Relaxed structures from a DFT study of randomly placed Mg atoms on Ru sites in Ru (P63/mmc); 3.1 per 100 lattice sites

They can include metastable forms, forms that only their symmetry keeps from distorting, and reference structures, such as a clean host or a free molecule. Many lattices were held, and may come from another functional. Learned potentials proposed many of the starting structures, and made any amorphous part.

A periodic cell (6 Mg and 186 Ru atoms), relaxed in PBEsol with the lattice free:
192
Lattice="5.3787 -9.3164 -8.5073 10.7523 -0.0004 8.5047 -5.3774 -9.3151 8.5068" pbc="T T T"
Ru 5.373 -10.86 -5.369
Ru 6.729 -8.528 -5.369
Ru 4.037 -8.546 -5.319
Ru 5.353 -7.722 -3.254
Ru 5.357 -12.464 -3.189
Ru 2.692 -12.419 -3.202
Ru 4.003 -10.088 -3.182
Mg 6.72 -10.117 -3.189
Ru 2.694 -7.763 -3.214
Ru 8.085 -7.715 -3.244
Ru 4.032 -5.442 -3.199
Ru 9.434 -10.077 -3.149
Ru 2.693 -15.522 -1.078
Ru 1.343 -13.202 -1.064
Ru 4.037 -13.193 -1.052
Ru 6.722 -13.187 -1.076
Ru 2.69 -10.872 -1.058
Ru 10.761 -10.873 -1.07
Ru 1.37 -8.547 -1.122
Ru 3.995 -8.541 -1.08
Ru 9.435 -8.544 -1.062
Ru 12.087 -8.522 -1.053
Ru 2.713 -6.25 -1.064
Ru 5.363 -6.171 -1.067
Ru 8.089 -6.166 -1.057
Mg 1.353 -3.876 -1.062
Ru 4.069 -3.9 -1.091
Ru 5.351 -10.915 -1.001
Ru 8.094 -10.909 -0.993
Mg 6.717 -8.512 -1.037
Ru -0.006 -17.07 1.049
Ru 2.694 -17.072 1.046
Ru 6.726 -5.461 1.041
Ru 5.37 -3.113 1.009
Ru 4.034 -14.752 1.06
Ru 6.726 -14.753 1.062
Ru 1.35 -14.747 1.07
Ru 0.003 -12.423 1.056
Ru 2.683 -12.412 1.065
Ru 5.378 -12.436 1.085
Ru 8.068 -12.437 1.082
Ru 10.745 -12.421 1.077
Ru 1.361 -10.127 1.065
Ru 4.037 -10.084 1.064
Ru 6.725 -10.113 1.116
Ru 9.412 -10.085 1.056
Ru 12.093 -10.086 1.072
Ru 14.781 -10.079 1.065
Mg 0.002 -7.772 1.072
Ru 2.724 -7.769 1.074
Ru 5.35 -7.758 1.127
Ru 8.086 -7.753 1.126
Ru 10.752 -7.769 1.069
Ru 13.445 -7.761 1.057
Ru 1.362 -5.418 1.099
Ru 4.021 -5.434 1.057
Ru 9.414 -5.438 1.056
Ru -0.02 -3.109 1.117
Ru 2.706 -3.112 1.124
Ru 1.343 -0.778 1.066
Ru 6.733 -3.941 3.121
Ru 9.414 -3.887 3.13
Ru 4.018 -17.823 3.183
Ru -0.003 -15.509 3.17
Ru 2.696 -15.522 3.167
Ru 5.38 -15.519 3.192
Ru 8.063 -15.535 3.191
Ru -1.341 -13.196 3.176
Ru 1.345 -13.192 3.187
Ru 4.031 -13.199 3.187
Ru 6.725 -13.197 3.185
Ru 9.411 -13.197 3.194
Ru 12.095 -13.2 3.2
Ru -0.001 -10.858 3.193
Ru 2.691 -10.867 3.189
Ru 5.372 -10.877 3.206
Ru 8.075 -10.876 3.209
Ru 10.754 -10.866 3.185
Ru 13.439 -10.867 3.187
Ru 9.419 -8.551 3.202
Ru -1.361 -8.543 3.239
Ru 1.356 -8.547 3.243
Ru 4.03 -8.549 3.21
Ru 6.72 -8.544 3.171
Ru 12.097 -8.543 3.187
Ru -0.003 -6.201 3.249
Ru 2.688 -6.214 3.191
Ru 5.372 -6.206 3.199
Ru 8.059 -6.187 3.214
Ru 10.754 -6.22 3.171
Ru 13.446 -6.212 3.177
Ru -1.358 -3.882 3.199
Ru 1.345 -3.874 3.186
Ru 4.028 -3.915 3.195
Ru 2.68 -1.554 3.152
Mg 5.4 -1.563 3.191
Ru 5.384 -17.093 5.303
Ru 8.071 -17.076 5.323
Ru 1.345 -14.758 5.31
Ru 12.1 -14.751 5.316
Ru 4.025 -14.749 5.308
Ru 6.725 -14.744 5.315
Ru 9.409 -14.745 5.315
Ru -2.689 -12.408 5.27
Ru 0.004 -12.415 5.292
Ru 2.691 -12.418 5.327
Ru 5.374 -12.419 5.315
Ru 8.067 -12.425 5.32
Ru 10.75 -12.421 5.324
Ru -1.34 -10.102 5.314
Ru 1.345 -10.101 5.323
Ru 4.035 -10.099 5.304
Ru 6.715 -10.098 5.317
Ru 9.408 -10.102 5.304
Ru 12.11 -10.108 5.31
Ru -2.696 -7.755 5.317
Ru -0.007 -7.766 5.311
Ru 2.693 -7.767 5.33
Ru 5.381 -7.757 5.32
Ru 8.061 -7.767 5.3
Ru 10.75 -7.76 5.327
Ru 6.709 -5.473 5.32
Ru 9.424 -5.466 5.314
Ru -1.348 -5.419 5.326
Ru 1.344 -5.436 5.333
Ru 4.026 -5.429 5.319
Ru 12.093 -5.446 5.25
Ru 2.721 -3.157 5.311
Mg 8.038 -3.091 5.297
Ru 10.768 -3.093 5.276
Ru 5.321 -3.123 5.382
Ru 6.698 -0.721 5.375
Ru 5.372 -15.529 7.433
Ru 8.068 -15.517 7.435
Ru 10.751 -15.52 7.436
Ru 1.336 -13.197 7.428
Ru 4.029 -13.206 7.438
Ru 6.724 -13.198 7.45
Ru 9.41 -13.196 7.432
Ru 2.702 -10.868 7.429
Ru 8.065 -10.87 7.437
Ru 10.749 -10.86 7.444
Ru -2.678 -10.834 7.427
Ru -4.035 -8.536 7.45
Ru -1.35 -8.544 7.437
Ru 1.347 -8.53 7.429
Ru 4.035 -8.539 7.448
Ru 6.715 -8.544 7.424
Ru 9.398 -8.537 7.393
Ru 2.687 -6.218 7.445
Ru 8.069 -6.21 7.447
Ru 10.73 -6.227 7.409
Ru 10.726 -1.513 7.433
Ru 9.418 -17.861 7.452
Ru -0.006 -10.87 7.454
Ru 5.377 -10.866 7.453
Ru -0.001 -6.213 7.456
Ru 5.369 -6.219 7.453
Ru 4.016 -3.886 7.469
Ru 6.725 -3.904 7.5
Ru 9.378 -3.887 7.466
Ru 8.074 -1.534 7.498
Ru 5.378 -12.42 9.549
Ru -1.349 -10.087 9.518
Ru 1.355 -10.075 9.511
Ru 4.037 -10.088 9.549
Ru 6.722 -14.75 9.559
Ru 9.402 -14.75 9.567
Ru 2.682 -12.421 9.581
Ru 8.068 -12.407 9.563
Ru 6.725 -10.094 9.583
Ru 9.392 -10.125 9.556
Ru -0.001 -7.77 9.563
Ru 2.689 -7.759 9.568
Ru 5.391 -7.767 9.574
Ru 8.029 -7.762 9.566
Ru 4.028 -5.438 9.574
Ru 6.717 -5.441 9.584
Ru 9.386 -5.402 9.572
Ru 8.065 -3.108 9.56
Ru 2.741 -10.851 11.635
Ru 6.727 -13.197 11.702
Ru 5.355 -10.863 11.692
Ru 8.068 -10.862 11.681
Ru 1.36 -8.504 11.687
Ru 4.031 -8.532 11.688
Ru 6.722 -8.539 11.694
Ru 5.38 -6.208 11.704
Ru 8.07 -6.214 11.681
Ru 4.05 -10.053 13.814
Ru 6.717 -10.097 13.83
Ru 5.369 -7.768 13.812

A periodic cell (6 Mg and 186 Ru atoms), relaxed in PBEsol with the lattice free:
192
Lattice="-8.0605 9.3085 -4.2551 -2.6844 4.6538 12.7598 10.7586 9.3185 0.0004" pbc="T T T"
Ru -6.719 8.53 -3.193
Ru -5.371 10.857 -3.183
Ru -2.691 10.873 -3.2
Ru -4.007 13.143 -3.185
Ru -1.343 13.198 -3.18
Ru -0.004 15.506 -3.19
Ru 2.694 15.529 -3.182
Ru 1.362 17.849 -3.199
Ru -4.022 5.435 -1.082
Ru -1.35 5.429 -1.068
Ru -2.666 7.765 -1.083
Ru -0.036 7.752 -1.052
Mg 2.667 7.77 -1.071
Ru -6.713 10.095 -1.078
Ru -4.028 10.096 -1.074
Ru -1.333 10.083 -1.066
Ru 1.338 10.131 -1.072
Ru 6.727 10.088 -1.075
Ru -5.365 12.42 -1.068
Ru -2.68 12.414 -1.057
Ru 0.009 12.406 -1.063
Ru 2.687 12.42 -1.067
Ru 8.08 12.417 -1.087
Ru 1.353 14.748 -1.07
Ru -1.334 14.755 -1.053
Ru 4.038 14.76 -1.089
Ru 0.02 17.07 -1.119
Ru 2.698 17.072 -1.084
Ru -5.372 7.757 -1.05
Ru 4.061 10.135 -1.032
Ru 5.387 12.417 -1.044
Ru -6.742 8.536 1.005
Ru -4.012 8.543 1.006
Ru 5.375 10.86 1.021
Ru 4.03 13.208 1.003
Ru 6.743 13.208 1.006
Ru 5.384 15.501 1.012
Ru -0.001 1.566 1.06
Ru 1.332 3.832 1.073
Ru -1.334 3.884 1.062
Ru -2.681 6.216 1.064
Ru -0.028 6.216 1.051
Mg 2.688 6.177 1.083
Ru 5.405 6.198 1.053
Ru -1.343 8.536 1.068
Ru 6.735 8.548 1.091
Ru 1.32 8.581 1.119
Ru 4.045 8.57 1.097
Ru -8.061 10.859 1.057
Ru -5.37 10.852 1.068
Ru -2.69 10.864 1.054
Ru 0.017 10.865 1.064
Ru 2.694 10.858 1.064
Ru 8.067 10.879 1.066
Ru -6.717 13.18 1.073
Ru -4.022 13.189 1.075
Ru -1.334 13.195 1.055
Ru 1.34 13.212 1.064
Ru -2.69 15.48 1.078
Ru 0.024 15.485 1.058
Ru 2.702 15.532 1.057
Mg -1.333 17.839 1.071
Ru 1.387 17.856 1.054
Ru 5.367 7.75 3.138
Ru -0.01 3.102 3.196
Ru -4.01 5.439 3.192
Ru -1.336 5.437 3.192
Ru 1.33 5.418 3.249
Ru -2.648 7.747 3.193
Mg -5.371 7.778 3.184
Ru -0.001 7.75 3.191
Ru 2.698 7.778 3.24
Ru -6.73 10.123 3.19
Ru -4.008 10.125 3.187
Ru -1.343 10.089 3.181
Ru 1.349 10.103 3.208
Ru 4.023 10.062 3.213
Ru 6.755 10.08 3.152
Ru 9.411 10.095 3.193
Ru -8.053 12.399 3.202
Ru -5.369 12.41 3.18
Ru -2.684 12.402 3.188
Ru 0.021 12.423 3.198
Ru 2.669 12.425 3.183
Mg 5.387 12.417 3.182
Ru 8.103 12.437 3.178
Ru -4.021 14.741 3.198
Ru 1.353 14.742 3.196
Ru -1.336 14.756 3.192
Ru 4.023 14.757 3.194
Ru -2.693 17.055 3.235
Ru 0.036 17.069 3.244
Ru 2.669 17.065 3.198
Ru 1.353 19.395 3.181
Ru 4.045 5.417 3.25
Ru -1.346 3.874 5.33
Ru -2.687 6.215 5.313
Ru -0.003 6.21 5.333
Ru 2.689 6.208 5.304
Ru -1.339 8.532 5.312
Ru 1.354 8.54 5.334
Ru 4.003 8.535 5.337
Ru -8.064 10.861 5.314
Ru -5.371 10.855 5.309
Ru -2.683 10.862 5.329
Ru 0.001 10.857 5.308
Ru 2.7 10.859 5.291
Ru 8.093 10.907 5.316
Ru -9.398 13.191 5.316
Ru -6.715 13.188 5.318
Ru -4.03 13.187 5.318
Ru -1.346 13.197 5.295
Ru 1.348 13.194 5.335
Ru -5.367 15.509 5.303
Ru -2.683 15.507 5.336
Ru -0.002 15.52 5.318
Ru 2.712 15.534 5.298
Ru -1.336 17.845 5.301
Ru -4.033 17.853 5.331
Ru 1.357 17.857 5.329
Ru 0.019 20.181 5.323
Ru -4.014 8.541 5.367
Ru 5.361 10.877 5.366
Ru 4.046 13.19 5.366
Ru 6.747 13.202 5.377
Ru 5.381 15.503 5.369
Ru 4.034 17.861 5.362
Ru -1.339 5.436 7.444
Ru 1.343 5.432 7.448
Ru -5.374 7.757 7.421
Ru 0.006 7.753 7.448
Ru 2.695 7.754 7.447
Ru -6.716 10.094 7.443
Ru -1.344 10.081 7.42
Ru 1.358 10.095 7.445
Ru 4.049 10.078 7.447
Ru -5.376 12.413 7.431
Ru -2.691 12.41 7.422
Ru -0.011 12.405 7.392
Ru 2.705 12.408 7.399
Ru 5.39 12.421 7.433
Ru -6.708 14.736 7.44
Ru -4.026 14.738 7.443
Ru -1.324 14.749 7.432
Ru 1.36 14.766 7.376
Ru -5.373 17.073 7.438
Ru -2.675 17.068 7.437
Ru 0.007 17.074 7.433
Ru -1.327 19.402 7.45
Ru 1.351 19.407 7.428
Ru 0.02 21.731 7.439
Ru -2.678 7.752 7.452
Ru -4.03 10.092 7.453
Ru 6.735 10.104 7.506
Ru -8.058 12.414 7.455
Ru 8.082 12.424 7.464
Ru 4.026 14.747 7.462
Ru 6.739 14.751 7.468
Ru 2.695 17.078 7.455
Ru -1.337 8.531 9.549
Ru -0.013 10.822 9.518
Ru -1.389 13.202 9.506
Mg 1.374 13.209 9.546
Ru -2.681 6.204 9.566
Ru 0.001 6.2 9.582
Ru -4.029 8.532 9.565
Ru 1.351 8.519 9.559
Ru 2.711 10.838 9.556
Ru -8.057 10.864 9.571
Ru -5.375 10.865 9.561
Ru -2.678 10.872 9.568
Ru 5.373 10.875 9.576
Ru -6.712 13.184 9.567
Ru -4.016 13.182 9.556
Ru 4.086 13.199 9.576
Ru 6.715 13.192 9.577
Ru -2.68 15.519 9.562
Ru 5.388 15.526 9.571
Ru -0.013 15.553 9.583
Ru 2.729 15.562 9.553
Ru -1.325 17.838 9.56
Ru 1.347 17.844 9.57
Ru 4.036 17.845 9.565
Ru -1.372 10.035 11.648
Ru 1.377 10.049 11.631
Ru -1.345 5.428 11.691
Ru -2.677 7.759 11.691
Ru 0.007 7.768 11.703
Ru 4.048 10.088 11.7
Ru 5.379 12.418 11.694
Ru 6.733 14.745 11.721
Ru 2.744 12.413 11.76

A periodic cell (6 Mg and 186 Ru atoms), relaxed in PBEsol with the lattice free:
192
Lattice="1.3476 -2.3283 12.7563 -12.1014 -6.9841 -0.0027 6.7183 -11.6336 -4.2486" pbc="T T T"
Ru -5.375 -17.063 -3.214
Ru -2.689 -17.063 -3.185
Ru -4.035 -14.734 -3.176
Ru -1.359 -14.738 -3.199
Ru 1.351 -14.746 -3.171
Ru -0.017 -12.405 -3.213
Ru 2.669 -12.402 -3.243
Ru 5.384 -12.414 -3.234
Ru 4.028 -10.087 -3.158
Ru -4.036 -17.844 -1.069
Ru -5.389 -15.523 -1.059
Ru -2.696 -15.509 -1.077
Ru -0.009 -15.532 -1.108
Ru -6.725 -13.186 -1.068
Ru -4.04 -13.185 -1.065
Ru -1.333 -13.187 -1.06
Ru 1.284 -13.169 -1.115
Mg 4.021 -13.179 -1.058
Ru -8.069 -10.863 -1.063
Ru -5.386 -10.869 -1.076
Ru -0.013 -10.86 -1.072
Ru -2.695 -10.847 -1.071
Ru 2.646 -10.821 -1.118
Ru 5.417 -10.824 -1.102
Ru -6.732 -8.54 -1.08
Ru -4.048 -8.546 -1.112
Ru -1.335 -8.536 -1.124
Ru 1.357 -8.546 -1.062
Ru 4.036 -8.521 -1.111
Ru -2.685 -6.187 -1.114
Ru -0.008 -6.202 -1.065
Ru 2.685 -6.199 -1.067
Ru 1.344 -3.878 -1.057
Ru -5.344 -17.056 1.045
Ru -4.062 -10.128 1.014
Ru -8.063 -7.767 1.05
Ru -5.433 -7.759 1.013
Mg -2.672 -7.753 1.046
Ru -6.729 -5.434 1.046
Ru -1.313 -5.398 1.05
Ru -2.684 -3.125 1.005
Ru -2.699 -17.059 1.054
Ru -6.706 -14.715 1.068
Ru -4.029 -14.746 1.066
Ru -1.381 -14.735 1.063
Mg 1.353 -14.735 1.066
Ru 5.406 -12.456 1.107
Ru -8.072 -12.422 1.058
Ru -5.394 -12.416 1.058
Ru -2.691 -12.413 1.054
Ru -0.036 -12.369 1.062
Ru 2.664 -12.401 1.123
Ru -9.415 -10.081 1.054
Ru -6.721 -10.08 1.067
Ru -1.325 -10.127 1.079
Ru 1.292 -10.074 1.069
Mg 4.033 -10.097 1.068
Ru -10.751 -7.771 1.076
Ru 0.041 -7.743 1.056
Ru 2.655 -7.725 1.059
Ru -4.051 -5.416 1.051
Ru 1.355 -5.439 1.065
Ru -0.013 -3.102 1.059
Ru -4.034 -17.829 3.143
Ru -4.041 -3.92 3.141
Ru -1.354 -17.842 3.204
Ru -5.389 -15.519 3.182
Ru -2.692 -15.515 3.188
Ru -0.015 -15.522 3.242
Ru 2.697 -15.528 3.24
Ru -6.716 -13.18 3.19
Ru -4.034 -13.184 3.192
Ru -1.352 -13.184 3.192
Ru 1.331 -13.174 3.247
Ru 4.022 -13.18 3.163
Ru 6.722 -13.186 3.156
Ru -8.066 -10.864 3.185
Ru -5.406 -10.898 3.19
Ru -2.673 -10.886 3.184
Ru -0.006 -10.858 3.204
Ru 2.675 -10.856 3.246
Ru -9.409 -8.533 3.185
Ru -6.765 -8.545 3.192
Mg -4.058 -8.54 3.209
Ru -1.294 -8.537 3.25
Ru 1.345 -8.529 3.196
Ru 4.031 -8.518 3.238
Ru -8.057 -6.208 3.194
Ru -5.388 -6.151 3.175
Ru -2.659 -6.163 3.237
Ru -0.01 -6.199 3.181
Ru 2.697 -6.208 3.198
Ru -1.316 -3.917 3.193
Ru 1.349 -3.875 3.202
Ru 0.041 -1.561 3.176
Ru 5.399 -10.862 3.257
Mg -4.031 -19.395 5.321
Ru -0.006 -17.072 5.328
Ru -5.396 -17.039 5.325
Ru -2.672 -17.034 5.321
Ru -6.712 -14.746 5.328
Ru -4.041 -14.748 5.313
Ru -1.362 -14.746 5.33
Ru 1.338 -14.737 5.294
Ru 4.039 -14.734 5.32
Ru -8.068 -12.414 5.312
Ru -5.38 -12.415 5.32
Ru -2.688 -12.409 5.311
Ru -0.012 -12.405 5.324
Ru 2.7 -12.419 5.329
Ru 5.335 -12.416 5.335
Ru -9.404 -10.096 5.307
Ru -6.716 -10.089 5.305
Ru -1.356 -10.093 5.333
Ru 1.331 -10.083 5.327
Ru 4.032 -10.083 5.3
Ru -10.751 -7.762 5.334
Ru 0.017 -7.753 5.327
Ru -8.056 -7.748 5.31
Ru 2.684 -7.749 5.328
Ru -6.734 -5.462 5.327
Ru -4.023 -5.481 5.331
Ru -1.332 -5.431 5.331
Ru 1.355 -5.434 5.32
Ru -0.015 -3.09 5.296
Ru -4.04 -10.112 5.367
Ru -5.394 -7.751 5.374
Ru -2.679 -7.738 5.364
Ru -2.638 -3.115 5.368
Ru -1.355 -17.846 7.437
Ru -5.381 -15.509 7.439
Ru 2.678 -15.518 7.433
Ru -6.724 -13.188 7.444
Ru -4.034 -13.189 7.435
Ru -1.344 -13.19 7.439
Ru 1.342 -13.188 7.441
Ru 4.028 -13.176 7.426
Ru -8.061 -10.865 7.43
Ru -5.381 -10.868 7.447
Ru -0.001 -10.86 7.443
Ru 5.383 -10.87 7.443
Ru -9.393 -8.55 7.39
Ru -6.723 -8.539 7.449
Ru -4.032 -8.532 7.434
Ru 1.35 -8.533 7.446
Ru 4.033 -8.528 7.442
Ru -5.38 -6.191 7.445
Ru 0.009 -6.205 7.423
Ru 2.695 -6.206 7.447
Ru 1.347 -3.869 7.44
Ru -4.036 -17.826 7.5
Ru -2.692 -15.51 7.451
Ru -0.001 -15.517 7.453
Ru 6.712 -13.187 7.489
Ru -2.681 -10.865 7.454
Ru 2.693 -10.86 7.452
Ru -1.332 -8.538 7.451
Ru -2.68 -6.202 7.453
Ru -1.334 -3.885 7.466
Ru 4.031 -10.078 9.541
Ru -2.695 -7.759 9.547
Ru -5.385 -17.06 9.57
Ru -6.724 -14.743 9.573
Ru -4.038 -14.745 9.562
Ru -1.346 -14.741 9.58
Ru -8.071 -12.403 9.564
Ru -5.378 -12.419 9.577
Ru -2.697 -12.421 9.554
Ru -0.006 -12.418 9.559
Ru 2.672 -12.408 9.566
Ru -9.393 -10.127 9.568
Ru -6.729 -10.089 9.553
Ru -4.039 -10.085 9.554
Ru -1.348 -10.084 9.575
Ru 1.354 -10.078 9.565
Ru -8.028 -7.756 9.566
Ru -5.384 -7.758 9.564
Ru 0.004 -7.755 9.559
Ru 2.688 -7.762 9.575
Ru -4.03 -5.446 9.582
Ru -1.342 -5.422 9.571
Ru 1.346 -5.431 9.572
Ru -0.015 -3.141 9.561
Ru -8.063 -10.864 11.687
Ru -9.391 -8.546 11.74
Ru -6.715 -8.54 11.697
Ru -4.022 -8.528 11.688
Ru -5.371 -6.205 11.691
Ru -2.697 -6.215 11.686
Ru 0.015 -6.207 11.676
Ru -1.345 -3.879 11.722
Ru 1.357 -3.876 11.674
